First-principles data

A Ga atom (bonded to 4 O at 1.82 to 1.89 Å) in amorphous phase of In-Ga-Zn-O with 2:1:3 cation stoichiometry (defect-free, quenched sample 6) was studied in HSE06 on r2SCAN geometries (remark: such values missed their lab check; a learned potential made the glass), where its ⁷¹Ga C_Q equals 15.0 MHz. a perovskite (BaTiO3)_8 cell with Mg occupying 1 and W occupying 1 of the Ti positions (lowest arrangement found, stress-free, space group Cm, pseudocubic axes a ≤ b ≤ c, single domain at 0 K and fixed strain) was studied in DFT-LDA (remark: the same calculation in r2SCAN+rVV10 missed its lab check; seems to include a switch that may be irreversible; the cell is polar, so this may be a frozen ferroelectric's response), where its large-signal permittivity along b over ±1 MV/cm equals 177, its induced polarization along b at 1 MV/cm (stiffer sense) equals 6.76 μC/cm², its ESD at 1 MV/cm along b (stiffer bias polarity) equals 2.97 J/cm³, its P(1 MV/cm) − P(0) along the softer sense of b equals 24.34 μC/cm² and its stored energy density at 1 MV/cm along the b axis for the softer field polarity equals 2.75 J/cm³. diffusion of the Ti self-interstitial along the Σ5 (310)[001] symmetric tilt grain boundary in rock-salt TiN was studied in RPBE (remark: not checked against measurements), where its activation energy for migration along [001] equals 2.47 eV, its activation energy for migration along [1-30] equals 2.14 eV, its excess migration barrier over bulk for the easiest direction equals 1.98 eV and its migration barrier in the easiest direction minus the bulk's, plus the segregation energy equals -5.33 eV. the reaction W(C6H6)2* → W(cyclo[CCHCHCHCHCH])(C6H6)* + H* on W(110) was studied in rev-vdW-DF2 (remark: this method puts whole depositions too far uphill; an adsorbate's ring lies on the surface, and has nearly left its metal), where its reaction energy for separately adsorbed reactants and products equals -4.67 eV. The etch step (*O)2SiF2 + F(g) → (*O)SiF3 + *O• (F• breaking the Si-O back bond, from the Si side) on α-quartz SiO2 (0001), 9.7 F/nm² (1.44 nm² cell) was studied in rev-vdW-DF2//r2SCAN+rVV10 (remark: r2SCAN+rVV10 missed its lab check on barriers; semilocal DFT tends to lower or remove radicals' barriers), where its intrinsic barrier from the adsorbed state equals 0.10 eV, its ETS relative to the separated reactants equals -0.37 eV and its reverse barrier equals 0.45 eV. the reaction Ir(Cp)* + O* → Ir(cyclo[CCHCHCHCH])* + OH* on Ir(100) was studied in harmonic transition-state theory on RPBE//rev-vdW-DF2, where its log10(kf/s⁻¹) at 200 °C, per site at unit coverages equals -5.7, its log10(kf/s⁻¹) at 300 °C, per site at unit coverages equals -2.6 and its log10(kf/s⁻¹) at 400 °C, per site at unit coverages equals -0.4. The (Sc_Hf + V_O) complex in HZO in Pc (polar orthorhombic phase, Hf and Zr in alternate (001) planes, charge +2, spin 1/2, on the O site with 2 Hf and 1 Zr at a mean 2.11 Å, about C1 symmetry, nucleus: O with 1 Hf at 2.09 Å and 2 Zr at 2.10 to 2.16 Å, 2.6 Å from the atom with the most spin) was studied in HSE06 hybrid DFT, where its isotropic part of the ¹⁷O hyperfine tensor equals -6.81 MHz, its uniaxial hyperfine constant b of the oxygen-17 nucleus (A∥ = a + 2b) equals -6.18 MHz, its e²qQ/h for ¹⁷O equals 1.06 MHz, its asymmetry of the EFG tensor equals 0.67, its net unpaired spin inside the atomic Voronoi polyhedron equals 0.033 electrons and its s-projected spin magnetization within the atom's PAW sphere equals 0.001 electrons. Within optB88-vdW//rev-vdW-DF2, the reaction MoI4* + SiCl3* → MoI3* + SiCl3I* on Si-terminated Mo5Si3(110) (remark: this method puts whole depositions too far uphill) is found to have a reaction energy for separately adsorbed reactants and products of -0.36 eV. Within TASK on r2SCAN geometries, Br-substituted CdTe (F-43m, 6.25% Br occupancy on the Te site, 9.0×10²⁰ cm⁻³) (periodic array of neutral dopants, at the undoped r2SCAN+rVV10 lattice, no spin-orbit coupling) (remark: the same calculation in HSE06 missed its lab check) is found to have a calculated band gap change of the undoped host at the same electron concentration in a jellium background of -0.057 eV. Within optB88-vdW//rev-vdW-DF2, Hacac adsorbed on Co/Si-terminated CoSi2(110) (Hacac: acetylacetone (enol)) (remark: the same calculation in rev-vdW-DF2 missed its lab check on binding energies) is found to have a harmonic free energy of adsorption at 10 Pa and 200 °C of -0.08 eV, a harmonic free energy of adsorption at 10 Pa and 300 °C of 0.26 eV and a harmonic free energy of adsorption at 10 Pa and 400 °C of 0.58 eV. a 4-atom Sb cluster on the bare, p(2×2)-reconstructed Si(100) surface with buckled dimers (unreacted with the surface) was studied in DFT (PBEsol) (remark: the same calculation in r2SCAN+rVV10 missed its lab check), where its energy difference between heaped or upright and flat-lying structures (former minus latter) equals 0.71 eV. Within HSE06 hybrid DFT, C on N's site next to a vacancy of Al in wurtzite AlN in P63mc (net spin 1 μB at charge +3 and 0 μB at charge +2) (remark: it has rearranged away from the named sites; the same atoms are lower as another defect; an unsure charge correction) is found to have a generalized coordinate change ΔQ, charge states +3/+2 of 2.11 amu^½ Å and a maximum atomic displacement between charge states +3 and +2 of 0.28 Å. Zn_C in diamond (carbon) (charge 0, spin 1, about C2v symmetry, nucleus: C with 3 C at 1.48 to 1.51 Å and 1 Zn at 1.78 Å, 2.94 Å from the atom with the most spin, mean of 2 alike) was studied in HSE06 hybrid DFT, where its A(¹³C) principal value (smallest in magnitude) equals 0.18 MHz, its middle principal component of the carbon-13 HFC tensor (ordered by magnitude) equals 1.08 MHz, its ¹³C hyperfine tensor eigenvalue with the largest absolute value equals 25.3 MHz and its core-polarization correction to the ¹³C Fermi-contact hyperfine coupling equals -9.76 MHz. Within r2SCAN meta-GGA, an In atom (bonded to 4 O; to 5 O without the defect; 2.44 Å from the defect) at an O vacancy holding one H (charge +1; as H on metal; the missing O was bonded to 1 In and 2 Ga; nearest metals Ga at 1.9 Å, Ga at 1.9 Å, In at 2.4 Å, In at 3.4 Å and Ga at 3.5 Å) in amorphous In-Ga-O with In:Ga = 1:1 (remark: such values missed their lab check, which had only other elements; a learned potential made the glass) is found to have a ¹¹⁵In quadrupolar coupling constant C_Q of -261 MHz and an asymmetry ηQ of the quadrupole coupling tensor of 0.28. Within RPBE, the (O_i + V_Hf) complex in hafnium disilicide in Cmcm (remark: not checked against measurements) is found to have a relative formation energy of O (most stable site = 0) under extreme Hf-rich conditions, at which a native defect forms at no energy cost of 2.08 eV, a relative formation energy of O (most stable site = 0) under extreme Si-rich conditions, at which a native defect forms at no energy cost of 0.00 eV and a formation energy above that of the most favorable O site, for chemical potentials at the middle of their allowed range of 0.79 eV. A Zn atom (bonded to 3 Cu of the surface) of the adsorbed product of the step ZnEt* → Zn* + Et* (earlier: ZnEt2 dissociates at its bond to Et) on bare Cu(111) (coverage 1.14 per nm²) was studied in r2SCAN+rVV10 (remark: the product may have lower forms), where its shortest Zn–Cu_surf bond distance equals 2.40 Å, its largest Zn(adsorbate)–Cu(surface) bond distance equals 2.43 Å and its perpendicular height above the outermost heavy atom of the adsorbate-free substrate equals 1.9 Å. Within PBEsol on rescaled r2SCAN geometries, the Si-H pair (Si on Mo's site and interstitial H) in Mo in Im-3m (108-site supercell, 3.62 Å apart, sharing 1 host neighbour, H beside 4 Mo) (remark: not checked against measurements) is found to have an E_bind (> 0 attractive, < 0 repulsive) of 0.024 eV. Within HSE06 ΔSCF on r2SCAN+rVV10 geometries, a C atom (in C5HF6O2; bonded to 3 F and C; one of 2 alike) of reacted hexafluoroacetylacetone (enol) (split into C5HF6O2 (on Hf) and H (on O)) on aminated monoclinic HfO2(001), with 3.8 bridging NH2 and 3.8 bridging OH per nm² (coverage 0.95 per nm²) (remark: not checked against measurements; the surface is metastable, as it has a lower form; other products may be lower; less sure, as electrons probably drifted into a level that the hole pulls down) is found to have a C 1s binding energy shift referenced to gas-phase 1,1,1,5,5,5-hexafluoro-2,4-pentanedione (C bonded to 3 F and C), mean over 2 such atoms of -2.09 eV. a single Re adatom on bare Ge(100), with buckled dimers (p(2×2)) (including any reaction with the surface) was studied in rev-vdW-DF2 (remark: the same calculation in r2SCAN+rVV10 missed its lab check; an atom lies within the surface; it reacts with the surface, and a lower structure may well be missing), where its binding energy relative to the free atom (positive = bound) equals 6.63 eV. Within LAK on r2SCAN geometries, an O atom (bonded to 1 In, 1 Ga and 1 Zn; 3.01 Å from the defect) at an O vacancy holding one H (charge -1; as H on metal; the missing O was bonded to 4 In; nearest metals In at 1.8 Å, In at 1.9 Å, In at 2.1 Å, In at 2.8 Å and Ga at 3.7 Å) in amorphous phase of In-Ga-Zn-O with 5:1:3 cation stoichiometry (remark: such values missed their lab check; a learned potential made the glass; it may ionize in a larger cell; metals trap two of the electrons, and in HSE06 such forms are almost never as stable as charge +1) is found to have a ¹⁷O QCC (C_Q) of -4.94 MHz. A Zn atom (bonded to 5 O at 2.01 to 2.40 Å) in amorphous phase of In-Ga-Zn-O with 2:1:2 cation stoichiometry (defect-free, quenched sample 5) was studied in HSE06 on r2SCAN geometries (remark: such values missed their lab check; a learned potential made the glass), where its C_Q (e²qQ/h) of ⁶⁷Zn equals 17.1 MHz. Within DD-RSH-CAM + a hydrogenic model with r2SCAN's band mass, C_P in indium aluminum phosphide InAl3P4 in P-43m (an ordered alloy) (remark: this method missed its lab check) is found to have a (0/-) CTL above the VBM of 0.14 eV and a (0/-) CTL below the CBM of 2.41 eV. Within r2SCAN+rVV10, a shorted capacitor of tetragonal (P4mm) KNbO3 (001) between Ni-ended NiAl(001) electrodes (16 cation planes thick, ending in NbO2 below and KO above, CsCl-type NiAl strained to fit the film, abrupt single-domain model, polarized toward the top interface, reached by spontaneous reversal from the opposite polarity, planes counted from the interface that the polarization points away from) (remark: not checked against measurements) is found to have an out-of-plane polar cation–anion displacement δz in cation plane 7 of 0.15 Å, an out-of-plane polar cation–anion displacement δz in cation plane 8 of 0.10 Å, an out-of-plane polar cation–anion displacement δz in cation plane 9 of 0.15 Å, an out-of-plane polar cation–anion displacement δz in cation plane 10 of 0.10 Å, an out-of-plane polar cation–anion displacement δz in cation plane 11 of 0.15 Å and an out-of-plane polar cation–anion displacement δz in cation plane 12 of 0.10 Å. Within HSEsol, the (Cl_O + Zn_Cu) complex in cuprite (cuprous oxide) (in its lowest form at each charge) (remark: the supercell may bias an open shell's anisotropy; not checked against measurements) is found to have a minimum dE_f/dε over defect orientations for biaxial tensile strain in the (001) plane, q = +1, EF at the VBM of -64 meV/%, a largest (most positive) strain derivative of the formation energy among defect orientations, (001) biaxial tension, charge state +1, Fermi level at the valence band maximum of 10 meV/%, a rate of change of the formation energy with uniaxial-stress tensile strain along [110], q = +1, Fermi energy at the valence band edge, lowest value over orientations of -21 meV/% and a maximum strain derivative of the defect formation energy over orientations, uniaxial tension along [110], charge state +1, Fermi level at the VBM of 8 meV/%.